First-principles data

| Crystal | Space group | Functional | Remark | Energy of mixing from ZrCoSi and ZrNiSi in the Pnma structure [meV/atom] |
|---|---|---|---|---|
| Zr4CoNi3Si4 | Pm | MS-PBEl | doubtful: it includes the strain energy of another functional's geometry | 4.818 |